Simulation summary

Si(100)-(2×1), with one H on each dimer atom versus amorphous SiO2 with 4.1 OH per nm², initial uptake of methylsilane with no inhibitor, precursor at 10 Pa | transition-state theory on optB88-vdW//r2SCAN+rVV10 (no better than guessing on published processes) (remark: r2SCAN+rVV10 missed its lab check on sticking probabilities; first steps on ideal surfaces, not a film's selectivity; one patch of a glass that a learned potential made; the limits are for a further step that takes 1 s or no time; the slab has a lower form; this approach missed its lab check on selectivity) | lower limit of log10 of the uptake rate on H-terminated Si over that on SiO2 (600 °C): -5.1 | upper limit of log10 of the uptake rate on H-terminated Si over that on SiO2 (600 °C): -4.0